{"compound": "vacuum-separated ZrO₂ (101) slab containing 6 cation planes and constructed from the tetragonal structure (space group P42/nmc)", "system": "indexed on a 3.6 × 3.6 × 5.2 Å cell, with 2 H2O taken up on each face, doped with 2 Gd for Zr and 1 O vacancy per 45 Å² cell, dopants in the second cation layer", "method": "r2SCAN+rVV10", "remark": "this method missed its lab check; includes a lasting rearrangement of the host", "segregation energy from the film's middle (negative if favorable) [eV per Gd]": -0.274}
{"compound": "substitutional B on the C site with added H near the SiO₂/4H-SiC{0001} interface", "system": "depth 3.8 Å in the 4H-SiC, SiO₂ on Si-face (0001), interface 1", "method": "r2SCAN", "remark": "one site in one model; the passivant doesn't stay bonded at the defect; not checked against measurements", "binding energy (positive if bound) relative to interstitial H 7.0 Å into the 4H-SiC (Fermi level at the CBM of 4H-SiC) [eV]": -0.41}
{"compound": "Si-N bond cleavage in Si(OH)₃-N(SiH₃)₂ (silicon nitride cluster model) by H₂O₂ in water, O-O bond of H₂O₂ retained", "system": "3 additional explicit water molecules, 1 M etchant, associative mechanism", "method": "ωB97M-V/C-PCM//B3LYP-D4", "remark": "this method missed its lab check; ωB97M-V's Si-N barriers are far below those from measured etch rates", "Gibbs energy barrier at 25 °C (largest rise from the reactants or any minimum reached first) [kJ/mol]": 106.3, "log10 of the Eyring rate per bond in s⁻¹ (25 °C, 1 mol/L of etchant)": -5.8}
{"compound": "an O vacancy holding one H in amorphous SnO2", "system": "charge +1, with H bonded to Sn at 1.88 Å, Sn at 1.97 Å, and 2.60 Å from the nearest O", "method": "r2SCAN", "remark": "a learned potential made the glass; this method's wavenumbers just missed their lab check", "highest harmonic wavenumber of H [cm-1]": 1444, "Bader charge of H [e]": -0.46}
{"compound": "monoclinic HfO₂", "system": "complex formed by a copper interstitial and barium replacing hafnium (Cuᵢ–Ba_Hf), charge -1, atom: O with 2 Hf at 1.99 to 2.11 Å, 1 Cu at 2.04 Å and 1 Ba at 2.46 Å, 2.0 Å from the defect", "method": "r2SCAN ΔSCF", "remark": "such values missed their lab check", "core-level O 1s binding-energy shift (relative to the same site in the perfect crystal) [eV]": -0.48, "core-level O 1s binding-energy shift (relative to the mean over O's sites in the perfect crystal) [eV]": -0.72, "initial-state part of the O 1s shift (relative to the same site in the perfect crystal) [eV]": -0.33, "final-state (screening) part of the O 1s shift (relative to the same site in the perfect crystal) [eV]": -0.15}
{"compound": "gas-phase ligand-exchange reaction WF₆ + In(CH₃)₃ → W(CH₃)F₅ + In(CH₃)₂F", "method": "transition-state theory with Eckart tunneling on PBE0-D3(BJ)//ωB97X-D3(BJ) (ωB97X-V for some structures)", "remark": "not checked against measurements", "log10 of the rate constant in cm³ molecule⁻¹ s⁻¹ (100 °C, high-pressure limit)": -23.4, "log10 of the rate constant in cm³ molecule⁻¹ s⁻¹ (200 °C, high-pressure limit)": -21.7, "log10 of the rate constant in cm³ molecule⁻¹ s⁻¹ (300 °C, high-pressure limit)": -20.6, "log10 of the rate constant in cm³ molecule⁻¹ s⁻¹ (400 °C, high-pressure limit)": -19.8}
{"compound": "HCO* on hfac-precovered Ir(111) (1.9 hfac/nm²)", "system": "1.61 nm² cell, hfac: hexafluoroacetylacetonate", "method": "r2SCAN+rVV10//rev-vdW-DF2", "remark": "the same calculation in rev-vdW-DF2 missed its lab check on clean surfaces; the clean surface's cell may differ in width", "change in adsorption energy from the clean surface (positive if weaker) [eV]": 0.06}
{"compound": "β-Ga₂O₃", "space_group": "C2/m", "system": "complex formed by fluorine replacing oxygen and beryllium replacing gallium (FO–BeGa), charge +1, spin 1/2, on the Ga site with 4 O at a mean 1.84 Å and the O site with 3 Ga at a mean 1.91 Å, about C1 symmetry, nucleus: O with 3 Ga at 1.87 to 1.99 Å, 2.43 Å from the atom with the most spin", "method": "PBEsol on HSE06 geometries", "isotropic ¹⁷O hyperfine coupling a [MHz]": -30.5, "axial ¹⁷O hyperfine coupling b (A∥ = a + 2b) [MHz]": -40.0, "quadrupole coupling eQVzz/h of ¹⁷O [MHz]": 1.03, "net spin on the atom (in its Voronoi cell) [electrons]": 0.251}
{"compound": "monoclinic ZrO₂", "space_group": "P2₁/c", "system": "complex formed by an oxygen vacancy and magnesium replacing zirconium (VO–MgZr), charge -1, spin 1/2, on the O site with 3 Zr at a mean 2.09 Å, about C1 symmetry, nucleus: Zr with 6 O at 2.04 to 2.26 Å, with the most spin", "method": "PBEsol on HSE06 geometries", "net spin on the atom (in its Voronoi cell) [electrons]": 0.337}
{"compound": "4H-SiC", "space_group": "P6₃mc", "system": "complex formed by magnesium replacing silicon and arsenic replacing silicon (MgSi–AsSi), 4H polytype, charge -1, on the Si site with 4 C at 1.88 to 1.89 Å, atom: As with 4 C at 1.85 to 1.94 Å, part of the defect", "method": "PBEsol ΔSCF on r2SCAN geometries", "remark": "such values missed their lab check", "core-level As 3d binding-energy shift (relative to As on Si's site at charge +1) [eV]": -0.94}
{"compound": "Ti-doped ZnO (P63mc, 6.25% of Zn sites substituted, 2.6×10²¹ cm⁻³)", "system": "neutral dopants repeated periodically, r2SCAN lattice constants of the undoped host, site symmetry m (C_s), SOC neglected", "method": "HSE06 on r2SCAN geometries", "remark": "this method missed its lab check; another form is close in energy, and other methods may prefer it", "optical effective mass along c (undoped host with as many electrons in rigid bands) [m_e]": 0.538, "optical effective mass perpendicular to c (undoped host with as many electrons in rigid bands) [m_e]": 0.557}
{"compound": "Ge dangling bond back-bonded to three Ge atoms near the GeO₂/Ge(001) interface", "system": "0.9 Å into the Ge from interface 1, total charge 0, reaction: Ge• + HCl → Ge-Cl + H", "method": "r2SCAN+rVV10", "remark": "one path at one site in one model; an end point may not be fully relaxed; may include a change elsewhere in the stack; not checked against measurements", "forward barrier [eV]": 1.47, "reverse barrier [eV]": 0.26, "reaction energy (final less initial state) [eV]": 1.21}
{"compound": "β-Si₃N₄", "space_group": "P6₃/m", "system": "complex formed by an oxygen interstitial and phosphorus replacing silicon (Oᵢ–P_Si), total spin moment of 1 μB in the 0 charge state and 0 μB in the -1 charge state", "method": "HISS", "remark": "it has rearranged away from the named sites; such values missed their lab check", "emission width at 0 K (electron capture at charge 0) [eV]": 0.70, "emission width at 0 K (hole capture at charge -1) [eV]": 0.68}
{"compound": "amorphous In-Ga-O with In:Ga = 1:1", "system": "In atom (bonded to 5 O; to 6 O without the defect; 2.51 Å from the defect) at an O vacancy (charge +2; the missing O was bonded to 2 In and 2 Ga; nearest metals Ga at 2.0 Å, Ga at 2.1 Å, In at 2.4 Å, In at 2.5 Å and Ga at 3.2 Å)", "method": "HSE06 on r2SCAN geometries", "remark": "such values missed their lab check, which had only other elements; a learned potential made the glass", "quadrupole coupling C_Q of ¹¹⁵In [MHz]": 161}
{"compound": "gas-phase dissociative electron attachment e⁻ + WHEt5 → WEt5⁻ (rearranged) + H", "method": "r2SCAN-D4//ωB97X-D3(BJ)", "remark": "not checked against measurements", "thermochemical threshold energy at 0 K [eV]": 1.45}
{"compound": "polar orthorhombic (Pca21) ZrO2 with Al on 12.5% of the cation sites and compensating vacancies on 3.12% of the O sites, with the dopants filling adjacent cation planes in turn, normal to the polar phase's c axis", "system": "stress-free, Zr28Al4O62 cell, lowest unconstrained path found for polarization reversal in 32 formula units", "method": "HSE06 on r2SCAN+rVV10 geometries", "remark": "not checked against measurements; the polar phase is strongly distorted", "switching barrier [meV per formula unit]": 74.5}